Calculated properties

monoclinic Al2GeI8 in C2/m, #12
functional: r2SCAN+rVV10
volume per atom: 40 Å³/atom

orthorhombic Ca6Ag2Al in Immm, #71
functional: r2SCAN
ΔEf: -0.2 eV atom⁻¹

trigonal V2Fe7 in P-3m1, #164
functional: r2SCAN
theoretical density: 7.59 g/cm^3
E_compound − E_competing phases: -2 meV/atom
cohesion energy: 4.78 eV atom⁻¹
density of states at the Fermi level: 0.40 per eV per atom

orthorhombic La3NbO7 in Cmcm, #63
functional: HSE06
calculated Eg (direct): 4.60 eV
theoretical density: 6.30 g/cm^3
E_compound − E_competing phases: 6 meV/atom

monoclinic K2GeSe4 in P21/c, #14, neutral Se vacancy (VSe)
functional: r2SCAN+rVV10
net moment change per monovacancy (ΔM_vac): 0.00 Bohr magnetons

monoclinic Cu16Mg7FeO32 in C2, #5
functional: r2SCAN+U
remark: the magnetic order is undecided
highest magnetic moment on any atom: 3.75 Bohr magnetons
magnetic polarization J: 0.07 T
absolute spin polarisation at the Fermi level: 86 %
lowest energy among non-FM spin configurations, referenced to FM: -4 meV per magnetic atom

cubic LaAlO3 in Pm-3m, #221
functional: G0W0@r2SCAN
calculated difference between the direct and fundamental G0W0 band gaps without excitonic effects: 0.27 eV

orthorhombic Ca7SnN6 in Ibam, #72, Au at the Sn position (AuSn)
functional: r2SCAN, against HSE06's band edges
donor energy level below the bottom of the conduction band: 0.85 eV
acceptor ionization energy: 1.24 eV
min(ET − EV, EC − ET) for the deepest defect level: 0.85 eV